1. intermetallic BaAu₂Ga₃ [C2/m, No. 12]: r²SCAN interband part of Im ε(ω) at a photon energy of 0.5 eV 86, interband part of Im ε(ω) at a photon energy of 0.75 eV 55, interband part of Im ε(ω) at a photon energy of 1 eV 45, interband part of Im ε(ω) at a photon energy of 1.25 eV 32, interband part of Im ε(ω) at a photon energy of 1.5 eV 25, interband part of Im ε(ω) at a photon energy of 2 eV 16
2. ordered Ta₀.₅Nb₀.₅B₂ [Immm, No. 71]: r²SCAN interband part of Im ε(ω) at a photon energy of 0.5 eV 77, interband part of Im ε(ω) at a photon energy of 0.75 eV 34, interband part of Im ε(ω) at a photon energy of 1 eV 25, interband part of Im ε(ω) at a photon energy of 1.25 eV 19, interband part of Im ε(ω) at a photon energy of 1.5 eV 17, interband part of Im ε(ω) at a photon energy of 2 eV 18
3. Rh₂SbTe₂ [P6₃/mmc, No. 194]: r2SCAN+rVV10 interband part of Im ε(ω) at a photon energy of 3 eV 13, interband part of Im ε(ω) at a photon energy of 5 eV 6.1
4. Hf3Pd7 [C2/m]: r²SCAN interband part of Im ε(ω) at a photon energy of 0.5 eV 39, interband part of Im ε(ω) at a photon energy of 0.75 eV 26, interband part of Im ε(ω) at a photon energy of 1 eV 27, interband part of Im ε(ω) at a photon energy of 1.25 eV 27, interband part of Im ε(ω) at a photon energy of 1.5 eV 22, interband part of Im ε(ω) at a photon energy of 2 eV 19